{"formula": "LuMg2Rh5Bi2", "sg": "R-3m", "xc": "r2SCAN meta-GGA", "volumetric mass density [g/cm^3]": 11.19, "crystal binding energy relative to isolated atoms [eV atom⁻¹]": 4.41, "DOS at the Fermi level [per eV per atom]": 0.52}
{"formula": "Na2AgF4", "sg": "P21/c", "xc": "r2SCAN meta-GGA", "formation enthalpy [eV atom⁻¹]": -2.26}